SCAN predicts that AgMnF3 (silver manganese fluoride) in Pm-3m, #221 (at the lattice parameters of AgZnF3) has a DOS near E_F (about ±0.2 eV) of 0.180 states/eV per atom, a spin polarization P close to the Fermi level of 73.06 % and a maximum local spin moment of 4.464 Bohr magnetons.

SCAN predicts that WTa3Te8 (tungsten tantalum telluride) in P-6m2, #187 has a DOS near E_F (about ±0.4 eV) of 0.549 states/eV per atom.

RPA@r2SCAN gives AlNbCN in P-6m2, #187 an enthalpy of formation of -0.6 eV/atom.

DFT-PBEsol predicts that Mo2NbW5 in Cmmm (on the lattice of Ta2NbW5) has a DOS near E_F (about ±0.4 eV) of 0.491 states/eV per atom, a modulus of rigidity (Hill average) of 129.5 GPa, a VRH-averaged elastic modulus E of 333.3 GPa, a Hill-averaged Poisson ratio of 0.286, a longitudinal wave speed c_L in a polycrystal of 5.307 km s⁻¹ and a polycrystalline transverse sound velocity of 2.903 km s⁻¹.

GAM gives Bi2WO6 (bismuth tungsten oxide) in Aea2, #41 (-4.5% biaxial strain parallel to (001), zero out-of-plane strain) (remark: doubtful) a CBM effective mass of 1.92 m0.

DFT-PBEsol gives SrPtPb intermetallic in P213, #198 a cell volume per atom of 29 A^3/atom.

WC predicts that Sc4FeIr intermetallic in P4/mmm, #123 has a calculated bandgap of 0.0 eV.

DFT-PBEsol predicts that BaRhO6Cl in P312, #149 (remark: doubtful: two programs disagree under PBEsol) has a cell volume per atom of 14 A^3/atom.

DFT (LDA) gives WRu5Al4 intermetallic in P4/mmm, #123 (pressure: 5 GPa) a DOS near E_F (about ±0.2 eV) of 0.724 states/eV per atom.

MS-PBEl gives β1-Ni3Si a cell volume per atom of 10 A^3/atom.

PET-OMat-S (machine-learned potential) gives CuCo2CrO4 (copper cobalt chromium oxide) in C2/m, #12 (+2.4% biaxial strain parallel to (001), zero out-of-plane strain) a strain energy E_s of 15.61 meV per atom and an average in-plane stress (σ_xx + σ_yy)/2 (tensile > 0) of 9.523 GPa.

DFT (r2SCAN) predicts that LuBiO4 (lutetium bismuth oxide) in P21/c, #14 has a calculated direct gap E_g,dir of 1.189 eV.

hybrid DFT (HSE06) gives MgHg2Zn3Te6 in P3m1 (-2.4% biaxial strain in the (10-10) plane) a CBM effective mass of 0.09 m0.

PET-OMat-S (machine-learned potential) predicts that Nb3Al4 intermetallic in I4/mmm, #139 has a cell volume per atom of 17 A^3/atom.

HSE06+D3(BJ) predicts that C4H6N6S3 in C2/c, #15 has a calculated bandgap of 2.7 eV.

DFT-PBEsol gives MgSbAlTe4 in I-4, #82 a lowest ω_opt(Γ) (< 0 if imaginary) of 35.88 cm-1.

vdW-DF3-opt2 gives Pb4Zn2Se5Te in P-3m1, #164 a DOS near E_F (about ±0.4 eV) of 0.096 states/eV per atom.

DFT-PBEsol predicts that LaAuTe2 in Pc has an enthalpy of formation of -0.8 eV/atom.

DFT-PBEsol predicts that RhAgP2O8 in C2/m, #12 (under biaxial strain of +1% in the (001) plane) has a DOS near E_F (about ±0.4 eV) of 0.514 states/eV per atom, a spin polarization P close to the Fermi level of -0.43 % and a maximum local spin moment of 0.044 Bohr magnetons.

MACE-MPA-0 (machine-learned potential) gives Sn2Cr3Se8 (tin chromium selenide) in C2/m, #12 an enthalpy of formation of -0.4 eV/atom.

DFT (r2SCAN) gives TiCu2 intermetallic in Cmcm, #63 (-0.75% [001] uniaxial strain) a calculated bandgap of 0.0 eV.

DFT (r2SCAN) gives La2Nb2SiO9 in C2/m (remark: doubtful: it includes the strain energy of another functional's geometry) an enthalpy of formation of -3.3 eV/atom.

DFT-PBEsol predicts that Cs4Ag2PAs in Amm2, #38 (under biaxial strain of -1.6% in the (100) plane) (remark: doubtful) has a CBM effective mass of 0.37 m0.

DFT-PBEsol gives HfSi5CGe5 in P3m1, #156 a cell volume per atom of 20 A^3/atom.

DFT-PBEsol gives Ti2Nb3Ru5 intermetallic in P4/mmm, #123 (under +3% shear between [001] and [110]) a DOS near E_F (about ±0.2 eV) of 0.911 states/eV per atom, a strain energy E_s of 3.422 meV per atom and a shearing stress of 2.527 GPa.

DFT-PBEsol predicts that InGa5P2As4 in Pm (+1.2% biaxial strain in the (001) plane) has a cell volume per atom of 23 A^3/atom.

DFT (r2SCAN) predicts that CaPb2Hf3O9 in Cmmm (at 4.5 GPa) has a maximum first-shell bond length around hafnium of 2.050 angstrom and a relative volume variation of -2.337 %.

r2SCAN+D3(BJ) gives In3Ga5Se5S3 in P3m1, #156 (pressure: 0.5 GPa) a hole effective mass (harmonic mean over directions) of 0.355 m0.

AM05 gives AgRu intermetallic in Pm-3m, #221 an enthalpy of formation of 0.9 eV/atom.

hybrid DFT (HSE06) predicts that RuPd4CoSi3 (ruthenium palladium cobalt silicide) in Amm2, #38 has an enthalpy of formation of -0.6 eV/atom.

DFT (LDA) predicts that HfCo6Sn intermetallic in P4/mmm, #123 has a net magnetization of 0.7 Bohr magnetons per atom.

DFT (LDA) predicts that MgCd2Te3 (magnesium cadmium telluride) in Cc, #9 (+1% strain along [010], no Poisson relaxation) has a hole effective mass (harmonic mean over directions) of 0.228 m0.